formula & space group & theory & result \\
\hline
fluorite-type AuIn$_{2}$ & - & revTPSS & density of states within about 0.2 eV of the Fermi level 0.335 states/eV per atom; mean Fermi velocity 11.96 10⁵ m/s \\
copper silver bromide (Cu$_{3}$AgBr$_{4}$) & Pm$\bar{3}$m & GFN1-xTB (tight binding) & elastic Debye temperature 205.7 K \\